Calculated properties

| Formula | Case | Method | Remark | Initial-state chemical shift of the O 1s binding energy from its mean in the defect-free film [eV] | Initial-state chemical shift of the O 1s XPS binding energy from the same atom's defect-free value [eV] |
|---|---|---|---|---|---|
| amorphous InGaZnO4 (cooled at 270 K/ps) | O atom (neighbours Zn at 2.00 Å (which has 4 O), Zn at 2.00 Å (4 O), In at 2.11 Å (4 O), In at 2.16 Å (5 O); 2.52 Å from the defect) at an O vacancy holding one H (charge +1; as H on metal; the missing O was bonded to 1 In, 1 Ga and 1 Zn; nearest metals Ga at 2.0 Å, In at 2.1 Å, Zn at 2.7 Å, In at 3.1 Å and Ga at 3.4 Å) | r2SCAN | not checked against measurements; a learned potential made the glass; without the cell's charged background, about 0.2 eV higher per unit of positive charge; with the core hole its sign may differ | 0.62 | 0.44 |